formula & space group & functional & result & measured \\
\hline
monoclinic TlCuPSe$_3$ & No. 14 & r2SCAN & density 5.78 g/cm³; energy above competing phases -14 meV/atom; cohesive energy 3.14 eV/atom & - \\
orthorhombic Co$_2$CrBr$_6$ & No. 58 & r2SCAN+U+rVV10 & density 4.89 g/cm³; energy above competing phases 61 meV/atom & - \\
orthorhombic Ti$_3$Co$_4$Ge$_3$ & No. 44 & r2SCAN & density 7.32 g/cm³; energy above competing phases 15 meV/atom; cohesive energy 4.99 eV/atom; states at Fermi level 0.34 per eV per atom & - \\
NiFeF6 & P4/mmm & r2SCAN+U & density 3.49 g/cm³; energy above competing phases 61 meV/atom; states at Fermi level 0.15 per eV per atom & - \\
monoclinic Ra$_2$SrUO$_6$ & No. 14 & r2SCAN & density 8.04 g/cm³; energy above competing phases -50 meV/atom; cohesive energy 6.01 eV/atom & - \\
hexagonal DyAuIn & No. 189 & PBE & density 11.34 g/cm³; energy above competing phases -47 meV/atom; states at Fermi level 0.38 per eV per atom & - \\
orthorhombic MnWBr$_5$ & No. 20 & r2SCAN+U+rVV10 & density 5.17 g/cm³; energy above competing phases 69 meV/atom & - \\
tetragonal NaFeO$_2$ (sodium ferrite) & No. 92 & PBE & density 3.25 g/cm³; energy above competing phases 8 meV/atom; cohesive energy 4.58 eV/atom & NaFeO2 (phase not stated): density 4.05 g/cm³ \\